Calculations on La2Mn2Ge2N(001) surface (space group C2/m, #12) with r²SCAN yield a surface energy σ of 0.89 J m⁻².
Calculations on MgGa2GeO6 (space group C2/c, #15) with r²SCAN yield an atomic volume of 10.6 Å³ per atom.
With r2SCAN+rVV10, we obtain for ScTaO3S (space group P-1, #2) an atomic volume of 13.3 Å³ per atom.
Calculations on LaPdCu2 (space group Pmma) with r2SCAN+rVV10 yield a formation enthalpy of -0.41 eV per atom.
Calculations on ordered Hg0.5Cd0.5Ge0.5Si0.5P2(110) surface (space group I-4, #82) with r2SCAN+rVV10 yield a surface energy σ of 0.86 J m⁻².
With r2SCAN+U+rVV10, we obtain for CdMn2UO6 (space group R3, #146) an atomic volume of 12.9 Å³ per atom.
Calculations on TiGeO4 (space group Cmmm, #65) with r2SCAN+U yield a formation enthalpy of -2.60 eV per atom.
With r²SCAN, we obtain for CaFe4Al6Si2 (space group Immm, #71) an atomic volume of 14.0 Å³ per atom.